Simulation summary

According to r2SCAN on HSE06 geometries, substitutional Ta (TaSi) in diamond cubic elemental silicon (charge -1, spin 1, about Td symmetry, nucleus: Si with 4 Si at 2.36 Å, 6.67 Å from the atom with the most spin, mean of 12 alike) (remark: the isotropic part lacks core polarization) has an isotropic hyperfine constant a(²⁹Si) of -1.70 MHz and an anisotropic part b of the silicon-29 hyperfine interaction (where A∥ = a + 2b) of -0.06 MHz.